Calculated properties

formula; symmetry; method; remark; result
Ti4O5 (001) [I4/m]/LaCuOS (001) [P4/nmm]; -; r²SCAN+rVV10 with HSE06 band edges; this method failed a lab check: a barrier's change between two metals on one substrate; "φBn 1.22 eV; φBp 1.64 eV"
Na (110) in contact with tetragonal zirconia-type ZrO2 (101); -; r²SCAN+rVV10; this method failed a lab check: a work of adhesion's change between two substrates; "interfacial work of separation 0.530 J m⁻²; work of adhesion (limited to the metal's work of cohesion) 0.526 J m⁻²; equilibrium wetting angle θeq 0 deg"
NaHoS2 (10-11) [R-3m]/Ca2Si (001) [Pnma]; -; r²SCAN+rVV10 with HSE06 band edges; 4f levels left out; "valence band lineup (NaHoS2 measured from Ca2Si) -2.78 eV; conduction band lineup (NaHoS2 measured from Ca2Si) -0.350 eV"
I-42d AgInSe2(101) on R-3m Sb2Te3(0001); -; r²SCAN+rVV10; -; "interfacial work of separation 0.251 J m⁻²; minimum interfacial distance 2.99 Å; interfacial dipole energy 0.297 eV"
ScOBr on WS2; -; r²SCAN+rVV10 with HSE06 band edges; this method failed a lab check: barrier for holes; valence band lineup (WS2 measured from ScOBr) 2.25 eV
Al0.1875Ga0.8125N/In0.1875Ga0.8125N on Al0.1875Ga0.8125N(0001); -; HSE06 + spin-orbit coupling; -; "conduction band lineup (In0.1875Ga0.8125N measured from Al0.1875Ga0.8125N) -0.767 eV; calculated energy gap of Al0.1875Ga0.8125N 3.60 eV"
YNi2Al5; Immm; r2SCAN; -; magnetic moment per atom 0.00 μ_B/atom
Hf2Te; P63/mmc; r2SCAN; -; calculated VBM–CBM gap 0.00 eV
Im-3m W(110) on F-43m BeS(110); -; r²SCAN+rVV10; -; "minimum interfacial distance 2.41 Å; interfacial dipole energy 0.465 eV"
Ca3WO6 (10-1) [P21/c]/Cu3TaTe4 (110) [P-43m]; -; r²SCAN+rVV10 with HSE06 band edges; -; "valence band lineup (Ca3WO6 measured from Cu3TaTe4) -2.24 eV; conduction band lineup (Ca3WO6 measured from Cu3TaTe4) 0.742 eV"
Ni (111)/1L-ZrS3 contact; -; r²SCAN+rVV10 with HSE06 band edges; "the sheet didn't stay whole; this method failed a lab check: a barrier's change between two contacts, against spectra"; "φBn 0.223 eV; φBp 1.80 eV"
GeS (001) [Pnma]/AlF3 (01-12) [R-3c]; -; r²SCAN+rVV10 with HSE06 band edges; -; "valence band lineup (GeS measured from AlF3) 7.61 eV; conduction band lineup (GeS measured from AlF3) -1.45 eV"